DFT results

Within HSE06 with spin–orbit coupling, the S-doped a-Ti0.50(Si,Ge)0.50/Si0.5Ge0.5 contact (wide sample 5, dopant on Si site 1 in plane 4, coordination: 2 Ge + 2 Si) is found to have an energy of segregation from the bulk of -1.24 eV and a change in n-type Schottky barrier height of -0.444 eV. Within HSE06 with spin–orbit coupling, P substituting for Si in atomic layer 1 of the interface between amorphous Ni0.50Si0.50 and Si (site 3, coordinated by 2 Ni and 2 Si, sample 2) is found to have an energy of segregation from the bulk of -0.78 eV and a change in n-type Schottky barrier height of -0.153 eV.